Computed values

GGA-PBE gives the (110) surface of L10 PdAu (P4/mmm) (8.0 Å film) (remark: doubtful: it includes the strain energy of another functional's geometry) an E_surf of 1.25 J/m^2.
GGA-PBEsol gives the (100) surface of BaAl4 (I4/mmm) (6.8 Å film) a density of states within about 0.2 eV of the Fermi energy of 0.637 states/eV per atom.
r2SCAN+rVV10 predicts that the (11-20) surface of InGaAlAs3 (P3m1) (8.2 Å film) has an electron affinity (EA) of 4.00 eV.
GGA-PBE gives Ti4GeSi7 (C2) a density of states within about 0.4 eV of the Fermi energy of 0.367 states/eV per atom.
DFT-LDA predicts that an AgCdIn(110) slab (Fmmm) (9.3 Å thick) has an E_surf of 0.82 J/m^2.
PET-OMat-S+D3(BJ) (machine-learned potential) gives a chalcopyrite-type LiPN2(110) slab (6.4 Å thick) an E_surf of 2.37 J/m^2.
PBE+D3(BJ) predicts that an ultrathin sheet of ZrSnS2Se2 (Pm) (layer number N = 1) has a cleaving energy of 0.36 J/m^2.
rSCAN predicts that the (0001) surface of PbTi3 (P63/mmc) (7.0 Å film) has a density of states within about 0.2 eV of the Fermi energy of 1.829 states/eV per atom.